First-principles data

DFT (r2SCAN) predicts that a Zn atom (with a share of the trapped electrons; neighbours O at 1.90, 1.97 and 2.20 Å; nearest metal Zn at 2.37 Å; 2.38 Å from the defect) at interstitial H (charge -1; as a hydroxyl; nearest metals Zn at 2.4 Å, Zn at 2.4 Å, Ga at 2.5 Å, Zn at 2.9 Å and Zn at 3.1 Å) in amorphous Ga-Zn oxide (Ga:Zn = 1:2) (remark: a learned potential made the glass; metals trap two of the electrons, and in HSE06 such forms are almost never as stable as charge +1; includes a lasting rearrangement of the glass) has a sphere-projected s population difference for the same atom (defective minus defect-free) of 0.06.
DFT (r2SCAN) gives an In atom (with a share of the trapped electrons; neighbours O at 2.11, 2.19, 2.24 and 2.30 Å; nearest metal Ga at 2.62 Å; 3.51 Å from the defect) at an O vacancy holding one H (charge -1; as H on metal; the missing O was bonded to 3 Ga; nearest metals Ga at 1.9 Å, Ga at 2.1 Å, Ga at 2.2 Å, Ga at 3.2 Å and Ga at 3.3 Å) in amorphous In-Ga-O with In:Ga = 1:5 (remark: a learned potential made the glass; metals trap two of the electrons, and in HSE06 such forms are almost never as stable as charge +1) a sphere-projected s population difference for the same atom (defective minus defect-free) of 0.07.
DFT (r2SCAN) predicts that an In atom (with a share of the trapped electrons; neighbours O at 2.12, 2.15, 2.18 and 2.20 Å; nearest metal In at 2.77 Å; 4.55 Å from the defect) at interstitial H (charge -1; as a hydroxyl; nearest metals In at 2.5 Å, Zn at 2.5 Å, In at 2.6 Å, In at 2.7 Å and In at 3.0 Å) in amorphous In-Zn-O with In:Zn = 2:1 (remark: a learned potential made the glass; it may ionize in a larger cell; metals trap two of the electrons, and in HSE06 such forms are almost never as stable as charge +1) has a sphere-projected s population difference for the same atom (defective minus defect-free) of 0.10.
DFT (r2SCAN) predicts that an In atom (with a share of the trapped electrons; neighbours O at 2.13, 2.20, 2.37 and 2.42 Å; nearest metal Zn at 2.82 Å; 5.24 Å from the defect) at interstitial H (charge -1; as a hydroxyl; nearest metals Ga at 2.5 Å, In at 2.7 Å, In at 2.8 Å, In at 3.0 Å and Ga at 3.0 Å) in amorphous InGaZnO_x (In/Ga/Zn molar ratio 2/3/1) (remark: a learned potential made the glass; it may ionize in a larger cell; metals trap two of the electrons, and in HSE06 such forms are almost never as stable as charge +1) has a sphere-projected s population difference for the same atom (defective minus defect-free) of 0.23.
DFT (r2SCAN) gives an In atom (with a share of the trapped electrons; neighbours O at 2.08, 2.16, 2.18 and 2.40 Å; nearest metal Ga at 2.95 Å; 1.98 Å from the defect) at an O vacancy (charge 0; the missing O was bonded to 2 In and 1 Ga; nearest metals Ga at 1.6 Å, In at 2.0 Å, In at 2.3 Å, In at 3.6 Å and In at 3.7 Å) in amorphous In-Ga oxide (In:Ga = 1:1) (remark: a learned potential made the glass) a sphere-projected s population difference for the same atom (defective minus defect-free) of 0.07.
DFT (r2SCAN) gives an In atom (with a share of the trapped electrons; neighbours O at 2.11, 2.18 and 2.25 Å; nearest metal In at 2.89 Å; 4.06 Å from the defect) at interstitial H (charge -1; as a hydroxyl; nearest metals Zn at 2.4 Å, In at 2.5 Å, Zn at 2.7 Å, In at 2.9 Å and In at 3.0 Å) in amorphous InGaZnO_x (In/Ga/Zn molar ratio 2/1/2) (remark: a learned potential made the glass; it may ionize in a larger cell; metals trap two of the electrons, and in HSE06 such forms are almost never as stable as charge +1) a sphere-projected s population difference for the same atom (defective minus defect-free) of 0.20.
DFT (r2SCAN) predicts that a Ga atom (with a share of the trapped electrons; neighbours O at 1.87, 1.90 and 1.94 Å; nearest metal Ga at 2.66 Å; 1.6 Å from the defect) at an O vacancy (charge 0; the missing O was bonded to 2 Ga and 1 Zn; nearest metals Ga at 1.5 Å, Ga at 1.6 Å, Zn at 1.9 Å, Ga at 3.5 Å and Zn at 3.5 Å) in amorphous In-Ga-Zn oxide (In:Ga:Zn = 1:3:2) (remark: a learned potential made the glass) has a sphere-projected s population difference for the same atom (defective minus defect-free) of 0.07.
DFT (r2SCAN) gives an In atom (with a share of the trapped electrons; neighbours O at 2.14, 2.18, 2.30 and 2.32 Å; nearest metal Ga at 2.61 Å; 1.52 Å from the defect) at an O vacancy with one H 2.6 Å away (charge -1; as H on metal; the missing O was bonded to 1 In, 1 Ga and 1 Zn; the metals nearest to the vacant site are In at 1.5 Å, Ga at 1.6 Å, Ga at 2.6 Å, Ga at 3.5 Å and Ga at 3.6 Å) in a-InGaZnO4 (remark: a learned potential made the glass; the structure isn't a minimum in HSE06; metals trap two of the electrons, and in HSE06 such forms are almost never as stable as charge +1) a sphere-projected s population difference for the same atom (defective minus defect-free) of 0.12.
DFT (r2SCAN) gives a Ga atom (with a share of the trapped electrons; neighbours O at 1.89, 1.91, 2.05 and 2.10 Å; nearest metal In at 3.05 Å; 1.62 Å from the defect) at an O vacancy (charge 0; the missing O was bonded to 3 In and 1 Ga; nearest metals Ga at 1.6 Å, In at 2.0 Å, In at 2.3 Å, In at 2.7 Å and Ga at 3.4 Å) in amorphous In-Ga-O with In:Ga = 3:1 (remark: a learned potential made the glass; it may ionize in a larger cell) a sphere-projected s population difference for the same atom (defective minus defect-free) of 0.07.
DFT (r2SCAN) gives a Ga atom (with a share of the trapped electrons; neighbours O at 1.87, 1.92 and 1.98 Å; nearest metal Ga at 2.56 Å; 1.45 Å from the defect) at an O vacancy (charge 0; the missing O was bonded to 2 Ga and 1 Zn; nearest metals Ga at 1.4 Å, Ga at 1.6 Å, Zn at 2.4 Å, Ga at 3.1 Å and Ga at 3.3 Å) in amorphous Ga-Zn-O with Ga:Zn = 2:1 (remark: a learned potential made the glass) a sphere-projected s population difference for the same atom (defective minus defect-free) of 0.09.
DFT (r2SCAN) gives an In atom (with a share of the trapped electrons; neighbours O at 2.15, 2.20, 2.28 and 2.33 Å; nearest metal Ga at 2.78 Å; 1.67 Å from the defect) at an O vacancy (charge 0; the missing O was bonded to 2 In and 1 Ga; nearest metals In at 1.7 Å, Ga at 1.8 Å, In at 2.6 Å, Zn at 3.7 Å and Ga at 3.8 Å) in amorphous InGaZnO_x (In/Ga/Zn molar ratio 10/1/1) (remark: a learned potential made the glass) a sphere-projected s population difference for the same atom (defective minus defect-free) of 0.12.
DFT (r2SCAN) predicts that a Ga atom (with a share of the trapped electrons; neighbours O at 1.93, 1.94 and 1.94 Å; nearest metal Ga at 2.42 Å; 5.1 Å from the defect) at an O vacancy holding one H (charge -1; as H on metal; the missing O was bonded to 2 Ga; nearest metals Ga at 1.9 Å, Ga at 2.3 Å, Zn at 2.6 Å, Ga at 2.9 Å and Zn at 3.0 Å) in amorphous InGaZnO_x (In/Ga/Zn molar ratio 1/4/1) (remark: a learned potential made the glass; metals trap two of the electrons, and in HSE06 such forms are almost never as stable as charge +1) has a sphere-projected s population difference for the same atom (defective minus defect-free) of 0.15.
DFT (r2SCAN) predicts that an In atom (with a share of the trapped electrons; neighbours O at 2.10, 2.18, 2.26, 2.26 and 2.33 Å; nearest metal In at 3.13 Å; 1.9 Å from the defect) at an O vacancy (charge 0; the missing O was bonded to 4 In; nearest metals In at 1.8 Å, In at 1.9 Å, In at 2.4 Å, In at 2.5 Å and Ga at 3.5 Å) in amorphous In-Ga-O with In:Ga = 2:1 (remark: a learned potential made the glass) has a sphere-projected s population difference for the same atom (defective minus defect-free) of 0.07.
DFT (r2SCAN) gives a Zn atom (with a share of the trapped electrons; neighbours O at 1.90, 1.93, 1.96 and 2.20 Å; nearest metal Zn at 2.92 Å; 2.23 Å from the defect) at an O vacancy (charge 0; the missing O was bonded to 2 In and 2 Zn; nearest metals Zn at 2.1 Å, Zn at 2.2 Å, In at 2.3 Å, In at 2.6 Å and Zn at 3.3 Å) in amorphous In-Zn-O with In:Zn = 1:2 (remark: a learned potential made the glass) a sphere-projected s population difference for the same atom (defective minus defect-free) of 0.04.
DFT (r2SCAN) gives an In atom (with a share of the trapped electrons; neighbours O at 2.15, 2.17 and 2.31 Å; nearest metal In at 2.99 Å; 1.66 Å from the defect) at an O vacancy with one H 2.5 Å away (charge -1; as H on metal; the missing O was bonded to 3 In; the metals nearest to the vacant site are In at 1.7 Å, In at 2.0 Å, In at 2.5 Å, In at 3.3 Å and In at 4.0 Å) in a-In2O3 (remark: a learned potential made the glass; it may ionize in a larger cell; metals trap two of the electrons, and in HSE06 such forms are almost never as stable as charge +1) a sphere-projected s population difference for the same atom (defective minus defect-free) of 0.16.
DFT (r2SCAN) gives an In atom (with a share of the trapped electrons; neighbours O at 2.06, 2.12, 2.36 and 2.36 Å; nearest metal Ga at 2.60 Å; 3.05 Å from the defect) at interstitial H (charge -1; as a hydroxyl; nearest metals Ga at 2.5 Å, Ga at 2.6 Å, In at 2.8 Å, In at 3.0 Å and In at 3.1 Å) in amorphous In-Ga-O with In:Ga = 1:2 (remark: a learned potential made the glass; metals trap two of the electrons, and in HSE06 such forms are almost never as stable as charge +1; includes a lasting rearrangement of the glass) a sphere-projected s population difference for the same atom (defective minus defect-free) of 0.15.